amorphous InGaZnO4 of low density (5.24 g/cm³), Ga atom (neighbours O at 1.82, 1.85 and 1.93 Å; H at 1.55 Å; nearest metal In at 3.00 Å; 1.55 Å from the defect) at an O vacancy holding two H (charge 0; as two H on metals; the missing O was bonded to 2 Ga and 1 Zn; nearest metals Ga at 1.9 Å, Zn at 2.1 Å, Ga at 2.2 Å, In at 3.4 Å and Ga at 3.7 Å) | DFT-r2SCAN (remark: such values missed their lab check; a learned potential made the glass) | ⁷¹Ga NMR quadrupolar coupling parameter C_Q: 26.5 MHz | electric field gradient asymmetry parameter: 0.76